DFT results

Q: What does PBEsol give for Hf2ZrTiO8 (Cmm2) (+2.4% biaxial strain in the (001) plane, other dimensions held)?
A: The minimum optical phonon frequency ω_min at the Γ point (imaginary modes negative) is -37.60 cm⁻¹, the orientationally averaged electronic relative permittivity εr,∞ is 5.540 and the zero-frequency electronic refractive index (directional average) is 2.354.

Q: What does r2SCAN+D3(BJ)-ATM give for Ca2 O4 Zr1 (Pbam)?
A: The minimum optical phonon frequency ω_min at the Γ point (imaginary modes negative) is 104.2 cm⁻¹, the orientationally averaged electronic relative permittivity εr,∞ is 3.836 and the zero-frequency electronic refractive index (directional average) is 1.958.

Q: What does MACE-MPA-0 (machine-learned potential) give for ordered In0.5Al0.5P0.25Sb0.75 (R3m) (at the lattice parameters of In2Ga2PSb3)?
A: The minimum optical phonon frequency ω_min at the Γ point (imaginary modes negative) is 32.07 cm⁻¹.

Task: estimate the optPBE-vdW result for Cu2 Sr1 Te2 (I4/mmm).
Answer: minimum optical phonon frequency ω_min at the Γ point (imaginary modes negative) 38.17 cm⁻¹

Q: What does MACE-MPA-0 (machine-learned potential) give for AuGaS2 (P42/m)?
A: The minimum optical phonon frequency ω_min at the Γ point (imaginary modes negative) is 50.43 cm⁻¹.

Q: What does HSE06 give for Rb2AgBi (Cmcm)?
A: The minimum optical phonon frequency ω_min at the Γ point (imaginary modes negative) is 37.04 cm⁻¹.

Q: What does HSE06+D3 give for Zr3S2Se4 (R3) (at 1 GPa)?
A: The minimum optical phonon frequency ω_min at the Γ point (imaginary modes negative) is 67.59 cm⁻¹.

Task: estimate the r2SCAN+rVV10 result for Te2 V1 (P-3m1).
Answer: minimum optical phonon frequency ω_min at the Γ point (imaginary modes negative) 103.2 cm⁻¹

Q: What does PET-OMAD-S (machine-learned potential) give for Au3BiTe4 (C2/m)?
A: The minimum optical phonon frequency ω_min at the Γ point (imaginary modes negative) is -37.44 cm⁻¹.

Task: estimate the HSE06+D3(BJ) result for TaSnSSe3 (P3m1).
Answer: minimum optical phonon frequency ω_min at the Γ point (imaginary modes negative) 30.00 cm⁻¹

Q: What does SevenNet-l3i5 (machine-learned potential) give for Cu1 Rh1 Te4 (P2/m) (+0.8% [100] uniaxial strain)?
A: The minimum optical phonon frequency ω_min at the Γ point (imaginary modes negative) is 34.41 cm⁻¹.

Task: estimate the SevenNet-0 (machine-learned potential) result for ordered Ge0.25Sn0.625Si0.125 (Cmm2) (biaxial ε∥ = -3%, (001) plane).
Answer: minimum optical phonon frequency ω_min at the Γ point (imaginary modes negative) 29.22 cm⁻¹

Task: estimate the PBEsol result for In (P63/mmc) (initial structure: P63/mmc).
Answer: minimum optical phonon frequency ω_min at the Γ point (imaginary modes negative) 14.75 cm⁻¹

Task: estimate the r2SCAN+D3(BJ) result for uzonite (As4S5) (at 4 GPa).
Answer: minimum optical phonon frequency ω_min at the Γ point (imaginary modes negative) 38.89 cm⁻¹

Q: What does PET-OMAD-S (machine-learned potential) give for F1 La1 Te1 (P-6m2)?
A: The minimum optical phonon frequency ω_min at the Γ point (imaginary modes negative) is 98.58 cm⁻¹.

Q: What does r2SCAN give for Br6 Cs1 Li1 Rb1 Rh1 (P3m1) ((11-20) plane strained biaxially by +3%, remaining dimensions unchanged)?
A: The minimum optical phonon frequency ω_min at the Γ point (imaginary modes negative) is 30.41 cm⁻¹, the orientationally averaged electronic relative permittivity εr,∞ is 3.243 and the zero-frequency electronic refractive index (directional average) is 1.801.